First-principles data

* Ru_Nb defect 1.2 Å beneath the Si-terminated (101̄2) surface of NbSi₂: rev-vdW-DF2 (remark: this method missed its lab check on pure metals) substitution energy of Ru for Nb relative to bulk Ru and bulk Nb 0.14 eV, segregation energy relative to the equivalent site 4.1 Å below the surface (negative if this site is favored) -0.62 eV
* SrTiO₃-based perovskite alloy with 1 Zn on the Ti sublattice and 2 La on the Sr sublattice per 4 formula units, lowest-energy configuration found, zero stress, space group P1, pseudocubic axes a ≤ b ≤ c, single-domain response at 0 K and constant strain: DFT-LDA (remark: the same calculation in r2SCAN+rVV10 missed its lab check; the cell is polar, so this may be a frozen ferroelectric's response; omits the quantum motion that keeps real SrTiO3 non-polar) dielectric constant along a between fields of ±1 MV/cm 89.7, field-induced polarization along a at 1 MV/cm (stiffer sense) 7.29 μC/cm2, energy storage density at 1 MV/cm along the a axis, in the stiffer sense 3.34 J/cm³, a-axis polarisation induced by a field of 1 MV/cm in the more polarisable sense 8.43 μC/cm2, ESD at 1 MV/cm along a (softer bias polarity) 3.99 J/cm³
* gaseous Zn(OSiMe3)⁺, rearranged, cation of: (trimethylsiloxo)zinc: ωB97M-V//ωB97X-D3(BJ) lowest-energy spin multiplicity 1
* Si-N cleavage by F⁻(aq) + NH₄⁺(aq) in Si(OH)₃-NHSiH₃ (SiN cluster model), associative route in 1 M pre-associated etchant with 3 extra explicit solvent waters: ωB97M-V/SMD//B3LYP-D4 (remark: this method missed its lab check; ωB97M-V's Si-N barriers are far below those from measured etch rates) gas-phase electronic energy component of the Gibbs free energy of activation at 25 °C -80.1 kJ/mol, continuum solvation contribution to the Gibbs energy of activation at 25 °C 54.5 kJ/mol, ZPE contribution to ΔG‡ at 25 °C 6.2 kJ/mol, finite-temperature enthalpy correction to the Gibbs free energy barrier (without ZPVE) at 25 °C -3.1 kJ/mol, −TΔS‡ at 25 °C 61.0 kJ/mol
* 4-cation-layer free-standing (0001) slab of hexagonal wurtzite AlN (P63mc), 2×2 cell, with 1 × (N³⁻ added on the positive face and N³⁻ taken off on the negative face) per 33 Å² cell: r2SCAN on r2SCAN+rVV10 geometries (remark: not checked against measurements; unsure, as the film's gap is nearly or fully closed in r2SCAN+rVV10; rough, as the bare film leaves this phase) formation energy per surface charge pair, referenced to the bare film (negative values are favorable) 4.559 eV
* amorphous In-Ga-O with In:Ga = 2:1, O atom (bonded to 3 In and 1 Ga at 1.90 to 2.43 Å), melt-quench model no. 1, without defects: r2SCAN with semicore states (remark: such values missed their lab check; a learned potential made the glass) ¹⁷O QCC (C_Q) -3.10 MHz
* CHCHCH(O)CHCCC* dissociation to CCHCH(O)CHCCC* + H* at the (101̄1) surface of ruthenium: rev-vdW-DF2 (remark: not checked against measurements) reaction energy for separately adsorbed reactants and products -0.73 eV
* densified glassy SiO₂, one H2 molecule, energetically preferred site in one glass model, centered 2.7 Å from the nearest atom of the unperturbed network, closest approach H–O at 2.47 Å, guest at rest: r2SCAN+rVV10 (remark: the glass is a bond-switching model) rigid-host harmonic ω_max of the guest 4370 cm-1, 2nd highest guest harmonic frequency in the frozen-host approximation 410 cm-1, 3rd highest harmonic frequency of the guest (host atoms fixed) 380 cm-1, 4th highest harmonic frequency of the guest (host atoms fixed) 240 cm-1, 5th highest harmonic frequency of the guest (host atoms fixed) 220 cm-1, 6th highest harmonic frequency of the guest (host atoms fixed) 140 cm-1
* amorphous InGaZnO₄ quenched at 270 K/ps, In atom (neighbours O at 2.02, 2.12, 2.18, 2.27, 2.28 and 2.30 Å; nearest metal In at 3.00 Å), melt-quench model no. 3, without defects: HSE06 ΔSCF on r2SCAN geometries (remark: not checked against measurements; a learned potential made the glass) ΔBE(In 3d) relative to the In mean in the defect-free film -0.29 eV
* amorphous 2:2:1 indium-gallium-zinc oxide, O atom (bonded to 1 In, 1 Ga and 2 Zn; 2.88 Å from the defect) at interstitial H (charge -1; as H on metal; nearest metals Ga at 1.8 Å, Zn at 1.9 Å, In at 2.0 Å, Ga at 3.3 Å and Zn at 3.7 Å): DFT (r2SCAN) (remark: such values missed their lab check; a learned potential made the glass; usually not the lowest form at this charge) ¹⁷O QCC (C_Q) -3.58 MHz, asymmetry parameter of the nuclear quadrupole interaction 0.19
* CH₃CCH* dissociation to CH₂CCH* + H* over the hexagonal MoSi₂(101̄1) surface with Si termination: harmonic transition-state theory on r2SCAN+rVV10//rev-vdW-DF2 (remark: the same calculation in rev-vdW-DF2 missed its lab check on barriers) log10 of the forward rate coefficient in s⁻¹ at 200 °C 7.1, log10 of the forward rate coefficient in s⁻¹ at 300 °C 8.1, log10 of the forward rate coefficient in s⁻¹ at 400 °C 8.8, base-10 logarithm of the per-site reverse rate constant in s⁻¹ at 300 °C and unit coverages 7.0, log10 of the reactive sticking coefficient at 300 °C 0.0
* isolated system of one neutral carbon atom and one neutral rubidium atom, lowest potential curve found, separated-atom asymptote set to zero: scalar-relativistic ωB97M-V (remark: not checked against measurements) pair interaction energy at an interatomic distance of 1.5 Å 4.893 eV, pair interaction energy at an interatomic distance of 1.6 Å 3.184 eV, pair interaction energy at an interatomic distance of 1.8 Å 1.118 eV, pair interaction energy at an interatomic distance of 2 Å -0.473 eV, pair interaction energy at an interatomic distance of 2.2 Å -1.555 eV